With transition-state theory on r²SCAN+rVV10, we obtain for the reaction Si-H* + HfCl4 → Si-HfCl3* + HCl (ligand exchange on a hydrogen-ended surface) on 4H-SiC(0001), with one H on each top Si atom (0.98 nm² cell) (remark: not checked against measurements; on the hexagonally stacked one of this polytype's two terraces) a lg(r/s⁻¹) per free surface site, gas → TS, 1 Torr, 100 °C of -33.1, a lg(r/s⁻¹) per free surface site, gas → TS, 1 Torr, 200 °C of -25.9, a lg(r/s⁻¹) per free surface site, gas → TS, 1 Torr, 300 °C of -21.1, a lg(r/s⁻¹) per free surface site, gas → TS, 1 Torr, 400 °C of -17.7, a base-10 logarithm of the rate constant (s⁻¹) at 100 °C, with the adsorbed state as the initial state of -25.2 and a base-10 logarithm of the rate constant (s⁻¹) at 200 °C, with the adsorbed state as the initial state of -17.3.
With harmonic transition-state theory on optB88-vdW//rev-vdW-DF2, we obtain for HN(CH3)2* dissociation to N(CH3)2* + H* on Ni-terminated δ-Ni2Si(100) (cell axes ordered b < a < c) (remark: the same calculation in rev-vdW-DF2 missed its lab check on barriers) a log10 of the forward rate coefficient in s⁻¹ at 200 °C of -1.8, a log10 of the forward rate coefficient in s⁻¹ at 300 °C of 0.7, a log10 of the forward rate coefficient in s⁻¹ at 400 °C of 2.5, a log10 of the reverse reaction rate per site in s⁻¹ at unit coverages and 300 °C of 3.3 and a log10 of the probability of reaction per surface impingement from the gas at 300 °C of -3.1.
Calculations on a Ga atom (bonded to 4 O; 3.15 Å from the defect) at interstitial H (charge -1; as H on metal; nearest metals Ga at 1.5 Å, In at 3.0 Å, In at 3.0 Å, Ga at 3.1 Å and Ga at 3.2 Å) in amorphous oxide of In and Ga in the atomic ratio 1:2 with LAK on r²SCAN geometries (remark: such values missed their lab check; a learned potential made the glass; usually not the lowest form at this charge) yield a ⁷¹Ga quadrupole coupling constant (C_Q) of -10.9 MHz.
With r2SCAN, we obtain for a W-on-Al substitution in Al3Ti (space group I4/mmm, No. 139) (the 4d Al site, D022 structure) (remark: not checked against measurements) a formation energy relative to the most stable W site in the extreme Al-rich limit, where a native defect has zero formation energy of 3.16 eV, a formation energy relative to the most stable W site in the extreme Ti-rich limit, where a native defect has zero formation energy of 0.52 eV and a relative formation energy of W (most stable site = 0) at chemical potentials midway between the two limits of 1.84 eV.